Relaxed structures from a DFT study of the reaction SiH4* → SiH3* + H* on Si-terminated Mo3Si(110) precovered with 3.7 PF3 per nm²

They can include metastable forms and reference structures, such as a clean host or a free molecule. Learned potentials proposed many of the starting structures, and made any amorphous part.

A slab (F15Mo48P5Si24), relaxed in rev-vdW-DF2 with the first 32 atoms held:
92
Lattice="11.9807 0 0 -3.9936 11.2955 0 0 0 22.5" pbc="T T F"
Si 5.99 0 6
Si 9.984 1.412 6
Si 1.997 2.824 6
Si 5.99 4.236 6
Si -1.997 5.648 6
Si 1.997 7.06 6
Si 5.99 8.472 6
Si -1.997 9.884 6
Mo 0.499 0.706 6.865
Mo 3.494 0.706 6.865
Mo -0.499 3.53 6.865
Mo 8.486 3.53 6.865
Mo 4.493 6.354 6.865
Mo 7.488 6.354 6.865
Mo 0.499 9.178 6.865
Mo 3.494 9.178 6.865
Mo 7.987 0.706 7.729
Mo 5.99 2.118 7.729
Mo 3.994 3.53 7.729
Mo 1.997 4.942 7.729
Mo 0 6.354 7.729
Mo -1.997 7.766 7.729
Mo 7.987 9.178 7.729
Mo 5.99 10.589 7.729
Mo 1.498 2.118 8.594
Mo 10.483 2.118 8.594
Mo 6.489 4.942 8.594
Mo 9.485 4.942 8.594
Mo 2.496 7.766 8.594
Mo 5.491 7.766 8.594
Mo -1.498 10.589 8.594
Mo 1.498 10.589 8.594
Si 3.993 1.407 9.43
Si 7.996 2.819 9.445
Si -0.007 4.229 9.434
Si 3.997 5.652 9.434
Si 7.978 7.056 9.434
Si -0.004 8.477 9.44
Si 3.987 9.874 9.445
Si 7.984 11.291 9.447
Mo 9.434 0.63 10.318
Mo 6.585 0.757 10.312
Mo 5.465 3.422 10.308
Mo 2.524 3.636 10.31
Mo 1.405 6.293 10.301
Mo -1.414 6.408 10.309
Mo -2.554 9.097 10.31
Mo 6.5 9.278 10.319
Mo 2.001 0.721 11.14
Mo -0.005 2.113 11.149
Mo 7.996 4.941 11.14
Mo 5.983 6.348 11.149
Mo 0.014 10.604 11.143
Mo 9.986 3.527 11.164
Mo 3.975 7.745 11.152
Mo 1.986 9.166 11.155
Mo 8.403 7.645 12.032
Mo 4.428 2.042 12.076
Mo 3.556 5.022 12.071
Mo 0.398 4.794 12.243
Mo 4.374 10.422 12.239
Mo 7.585 2.257 12.258
Mo -0.413 7.906 12.252
Mo 7.591 10.713 12.273
Si -2.032 9.829 12.629
Si 6.03 0.118 12.659
Si 9.923 1.31 12.662
Si 2.064 2.874 12.665
Si 5.923 4.183 12.66
Si -1.954 5.757 12.667
Si 1.93 6.934 12.654
Si 6.076 8.539 12.668
P 7.64 2.638 14.622
P 0.265 4.402 14.602
P -0.299 8.255 14.619
P 3.999 9.914 14.559
P 7.932 10.843 14.645
F 3.212 8.571 14.852
F 1.26 0.28 15.143
F -0.202 2.958 15.053
F 8.138 4.067 15.091
F 0.149 9.695 15.099
F 6.338 2.549 15.51
F 1.525 4.533 15.542
F -0.756 5.186 15.527
F 0.71 7.451 15.537
F -1.564 8.091 15.543
F 8.058 9.541 15.522
F 3.125 10.831 15.513
F 10.936 0.335 15.588
F 8.587 1.813 15.582
F 5.168 9.65 15.591
